DFT results

According to RPBE on rescaled r²SCAN geometries, a free-standing 0.76 nm diameter [100] nanowire of Cu3Al (space group Pmmn) (with the a axis shorter than b, 16 atoms per repeat, as Al4Cu12) (remark: not checked against measurements) has an excess energy over the bulk crystal (0 K) of 0.546 eV/atom and an excess energy per nominal surface area (0 K) of 1.33 J/m².